Within r2SCAN+U, FeCo2Sb3O12 (space group P2_1/c) is found to have a largest atom-resolved magnetic moment of 4.03 μB, a magnetization of 0.00 T and an E(lowest non-FM order) − E(FM) of -89 meV per magnetic atom. AlSbO3 (space group R-3) was studied in rev-vdW-DF2, where its net magnetic moment μ equals 0.00 μ_B/atom. monoclinic CuF2 was studied in PBEsol, where its net magnetic moment μ equals 0.00 μ_B/atom. MnClF (space group Pmn2_1) was studied in r2SCAN+U, where its formation enthalpy equals -2.24 eV/atom. Within r2SCAN+rVV10, LiCoMoCl6 (space group Pnn2) is found to have a cell volume per atom of 21.3 Å^3/atom. layered perovskite Nb2Sr2O7 (space group Cmc2_1) was studied in r2SCAN, where its net magnetic moment μ equals 0.00 μ_B/atom. Within r2SCAN, CsAuF2 (space group I4/mcm) is found to have a formation enthalpy of -1.85 eV/atom. Fe2CdF6 (space group C2/c) was studied in r2SCAN, where its calculated band gap equals 0.69 eV. Within r2SCAN, UCaF5 (space group P2_12_12_1) is found to have a crystal density of 6.16 g cm⁻³, a formation energy with respect to competing phases of 94 meV per atom and an atomization energy per atom of 5.72 eV/atom. SO2F2 (space group P41212) was studied in r2SCAN+D4, where its formation enthalpy equals -1.66 eV/atom. Mn3HF5 (space group I4_1md) was studied in r2SCAN+U, where its cell volume per atom equals 12.8 Å^3/atom. Within PBE, Pd8RhSc (space group Amm2) is found to have a formation enthalpy of -0.31 eV/atom. InAg2Lu (space group Fm-3m) was studied in r2SCAN, where its calculated band gap equals 0.00 eV. PtAc6I10 (space group P-1) was studied in HSE06, where its calculated band gap equals 0.64 eV. Within r2SCAN linear response, Monte Carlo, β-FeNaO2 (transition: Néel) is found to have a linear-response Néel temperature TN of 923 K. When FeNaO2 (Pna21) is measured, the Néel temperature is 723 K (β, orthorhombic). Fe2UO6 (space group P21/c) was studied in a study of an altermagnet's splitting in HSE06 (with r2SCAN's k-mesh correction) (remark: from a coarse k-mesh), where its mean AM spin splitting at the HSE06 level equals 0.055 eV. BaMnNH (space group P4/nmm) was studied in r2SCAN, where its crystal density equals 5.51 g cm⁻³, its formation energy with respect to competing phases equals 89 meV per atom and its atomization energy per atom equals 3.67 eV/atom. VFe2HgO6 (space group P-1) was studied in r2SCAN+U, where its cell volume per atom equals 16.3 Å^3/atom. Within r2SCAN, Sr4Ni3O9 (space group P-6) is found to have a cell volume per atom of 13.0 Å^3/atom. Cu3Gd2Li15 (space group P4/mmm) was studied in PBE, where its cell volume per atom equals 19.7 Å^3/atom. Within r2SCAN, CaCo2Si2 (space group I4/mmm) is found to have a net magnetic moment μ of 0.00 μ_B/atom. Within r2SCAN+U fit to orders, orthorhombic FeLaO3 (space group Pnma) (transition: Néel) is found to have a MFA antiferromagnetic transition temperature T_N by energy-mapping analysis of 887 K, a Weiss temperature θ from a fit to spin-configuration energies of -1019 K, a magnon band width W_mag (fit to spin configurations) of 91 meV and a magnon speed from a fit to the energies of magnetic configurations of 31.1 km/s. Measurements on it find a Curie-Weiss temperature of -2000 K (very approximate, Curie-Weiss law poorly obeyed). Within r2SCAN, RhIrAl2 (space group P4/mmm) is found to have a cell volume per atom of 13.3 Å^3/atom. CsBC2O6 (space group C2) was studied in PBE, where its cell volume per atom equals 14.4 Å^3/atom. Within PBE, LiK2SbS3 (space group Cc) is found to have a net magnetic moment μ of 0.00 μ_B/atom. Mn3Sb2S6 (space group C2) (element: Mn) was studied in PBEsol+U+V (U and V by linear response), where its PBEsol+U+V max. site moment equals 4.30 μB. FeBiO3 (space group P2_13) was studied in PBE+U, where its formation enthalpy equals -1.47 eV/atom. Within r2SCAN, AlY2Si2 (space group Immm) is found to have a shear elastic modulus of 63 GPa and a Young's modulus E of 155 GPa. FeMnW4B4 (space group P4/m) was studied in r2SCAN with spin-orbit coupling in second variation, where its orbital moment mL of the most magnetic atom calculated with r²SCAN equals 0.091 μB. CuRbCl3 (space group Pbcn) was studied in r2SCAN+rVV10, where its net magnetic moment μ equals 0.00 μ_B/atom. Within r2SCAN, Hg2Na10S7 (space group C2) is found to have a formation enthalpy of -1.05 eV/atom. PtIrSr (space group Imma) was studied in r2SCAN, where its largest atom-resolved magnetic moment equals 0.14 μB, its magnetization equals 0.03 T, its absolute spin polarisation at the Fermi level equals 1 % and its E(lowest non-FM order) − E(FM) equals 2 meV per magnetic atom.